Computed values

TiB2 (P6/mmm), Mg migration by the vacancy mechanism, on Ti's site, paired with a vacancy of Ti
functional: optB86b-vdW on r2SCAN geometries
remark: not checked against measurements; may not be converged with the cell's size
impurity–vacancy binding energy (positive if attractive): -0.21 eV

gas-phase ion-pair formation e⁻ + MnCp(CO)(CNMe) → Mn(CO)(CNMe)⁺ + Cp⁻ + e⁻, CNMe: methyl isocyanide
functional: ωB97M-V//ωB97X-D3(BJ)
remark: not checked against measurements; a ground state's spin is unsure
thermodynamic threshold (T = 0 K): 6.99 eV

inward diffusion of O at the Si-terminated C49-TiSi2(021) surface, axes a < c < b, 1.2 O atoms/nm², from its most stable site up to 2.37 Å deep to that 2.37 to 4.73 Å deep
functional: r2SCAN+rVV10 + harmonic transition-state theory on rescaled rev-vdW-DF2 geometries and vibrations
remark: not checked against measurements; the real surface would probably be partly covered by its own adatoms; metastable, as a structure with a displaced host atom lies lower
base-10 logarithm of the rate constant in s⁻¹ at 200 °C: 0.4
base-10 logarithm of the rate constant in s⁻¹ at 300 °C: 2.6
base-10 logarithm of the rate constant in s⁻¹ at 400 °C: 4.2

reaction Sc(N(CH3)2)3* → Sc(N(CH3)2)2* + N(CH3)2* on Al/Sc-terminated Al3Sc(111) precovered with 5.4 C2H5 per nm², supercell area of 2.03 nm²
functional: harmonic transition-state theory on RPBE//rev-vdW-DF2
remark: the layer rearranges into a higher form than its reference, and a lower one may exist; may be too fast, as any rise to the separated fragments isn't counted
log₁₀ of the reaction probability per gas-surface collision at 300 °C, without blocking by the layer: -36.0

TiN(111) with a complete NH monolayer at the would-be N positions, surface N atom (bonded to 2 H and 3 Ti; donating 2 H bonds to N; 0.2 Å above the adsorbate-free surface's top heavy atom) beside intact adsorbed CO, surface coverage 1.08 nm⁻²
functional: r2SCAN+rVV10
remark: an idealized termination; a bond of the surface opens
bonded N–H distance: 1.02 Å
minimum N–Ti bond length: 2.12 Å
maximum N–Ti bond length: 2.28 Å
shortest donated H···N hydrogen-bond length: 2.30 Å

HF2⁻ attack on a MoO2(OH)-OMoO2OH cluster representing MoO3 with Mo–O bond rupture in aqueous medium, 4 additional explicit waters, etchant concentration 1 mol/L, via initial coordination of the entering group to the metal
functional: r2SCAN-D4/SMD//B3LYP-D4
remark: this method missed its lab check; includes the metal's uptake of water; the metal may hold too few waters; forms with a further bridge, which can be much lower, were left out
third-intermediate free energy relative to infinitely separated reactants (non-water ligand added to the metal, bond still intact, T = 25 °C): -44.0 kJ mol⁻¹
free energy of the Mo–O bond-breaking transition state TS4 relative to the isolated reactants at 25 °C: -27.5 kJ mol⁻¹
Gibbs free energy change from the separated reactants to the product complex at 25 °C: -54.2 kJ mol⁻¹

Zn_4 cluster on the clean ZrN(100) surface, putative global minimum, unreacted with the surface
functional: r2SCAN+rVV10
remark: this method missed its lab check
−E_form per atom of the adsorbed cluster, relative to isolated adatoms (positive = stable): 0.29 eV
adatom detachment energy (one atom, final state an isolated adatom): 0.60 eV
excess energy per atom relative to the bulk metal: 0.46 eV
cluster binding energy per atom with respect to atoms in vacuum (> 0 if bound): 1.22 eV
splitting energy into 2-atom + 2-atom adsorbed clusters: 0.60 eV

[As(H2SiO4)(OH)2]⁻ in aqueous solution, trigonal pyramidal, singlet, ligand bound by 1 O, protonated at O ×2; ligand, in any protonation state: silicate
functional: B3LYP-D4/C-PCM with 12 explicit outer waters
avg. d(As–O_ligand): 1.824 Å
average As–O distance to the hydroxo ligands: 1.815 Å
hydrogen-bond number NHB (donor: solute, acceptor: outer waters): 3
number of hydrogen bonds accepted from outer-sphere water molecules: 7

shorted metal-ferroelectric-metal structure of Pca2_1 Hf0.5Zr0.5O2(001) with Mo(110) as top and bottom electrodes, 8 cation planes thick, ordered alloy, bcc Mo strained to fit the film, abrupt single-domain model, polarization counted from cubic fluorite, with 1/2 O added for each outermost cation at its top interface, at the top electrode
functional: RPBE on r2SCAN+rVV10 geometries
remark: the same calculation in r2SCAN+rVV10 missed its lab check; includes any change in the interface's bonding
change in the interfacial barrier EC − EF on ferroelectric switching (P away from minus toward the electrode): -0.19 eV

rhodium metal (Fm-3m, cubic), aluminum impurity atom on the (111) facet, unreconstructed vicinal (332), close-packed B-type steps (triangular microfacet), terrace width 12.3 Å, one Al per 8.0 Å of step length, Al adatom at an hcp terrace site
functional: DFT-PBEsol
height h above the ideal (unrelaxed) terrace: 1.75 Å
shortest aluminum-rhodium distance: 2.41 Å

Fe_4 cluster on the clean GaN(10-10) surface, putative global minimum, unreacted with the surface
functional: rev-vdW-DF2
remark: the same calculation in r2SCAN+rVV10 missed its lab check; the intact adatom is only metastable; rests on an intact structure that is metastable against reacting with the surface; the flat form isn't level
−E_form per atom of the adsorbed cluster, relative to isolated adatoms (positive = stable): 0.89 eV
adatom detachment energy (one atom, final state an isolated adatom): 1.04 eV

SnSSe (S-Sn-Se from the top) on ZrS2 in the AbC BcA stacking, stacking written from the bottom layer up, anion sites capitalized, lattice mismatch fully accommodated by strain
functional: DFT (LDA)
remark: not checked against measurements
calculated band gap: 0.37 eV

fluorinated monoclinic HfO2(-111), with 18.3 F per nm², N atom (bonded to 3 C, and to Hf of the surface) of intact adsorbed NMe3, coverage 0.76 per nm²
functional: PBEsol ΔSCF on r2SCAN+rVV10 geometries
remark: not checked against measurements; the surface is metastable, as it has a lower form; a bond of the surface opens
core-level N 1s binding-energy shift (relative to N bonded to 3 C in gaseous NMe3): 1.84 eV

amorphous indium gallium zinc oxide with an atomic ratio of In:Ga:Zn = 2:1:3, O atom (bonded to 1 Ga and 3 Zn; 3.48 Å from the defect) at interstitial H (charge -1; as a hydroxyl; nearest metals Zn at 2.5 Å, Zn at 2.5 Å, In at 2.7 Å, Ga at 2.7 Å and Zn at 3.2 Å)
functional: DFT (r2SCAN)
remark: not checked against measurements; a learned potential made the glass; it may ionize in a larger cell; metals trap two of the electrons, and in HSE06 such forms are almost never as stable as charge +1; without the cell's charged background, about 0.2 eV higher per unit of positive charge; with the core hole its sign may differ
initial-state contribution to the O 1s binding energy shift from the average over O atoms in the defect-free film: -0.22 eV
O 1s BE shift (initial state only, same atom, defective minus pristine): -0.10 eV

(0001)-oriented β-Si3N4 covered by NH2 and NH species at respective areal densities of 6.0 and 6.0 per nm², etch step (*N)2(*NH)SiCl + HF(g) → (*N)(*NH)SiClF + *NH (HF breaking the Si-N back bond (to *N)), cell area 1.50 nm²
functional: RPBE//r2SCAN+rVV10
remark: not checked against measurements
E_ads of the reactant (negative if bound): -0.48 eV
E(product) − E(separated reactants): 0.97 eV
reaction energy at the most favourable site found (product relative to separated reactants): 0.18 eV

low-cristobalite SiO2 (101) facet terminated by single silanols at 4.9/nm², surface O atom (bonded to Si, and to Ga of the adsorbate; 0.4 Å below the adsorbate-free surface's top heavy atom) beside the adsorbed product of the step O-GaCl2* + Sb(SiMe3)3 → O-GaCl(Sb(SiMe3)2)* + SiMe3Cl (earlier: GaCl3 monomer binds at O-H and loses Cl as HCl), surface coverage 0.61 nm⁻²
functional: r2SCAN+rVV10
remark: the product may have lower forms
bonded O–Si distance: 1.60 Å
surface–adsorbate O–Ga bond length: 1.82 Å